First-principles data

[DFT-LDA] hexagonal niobium diboride, Ga_Nb, doped with 12.5% gallium: density of states within about 0.4 eV of the Fermi energy = 0.387 states/eV per atom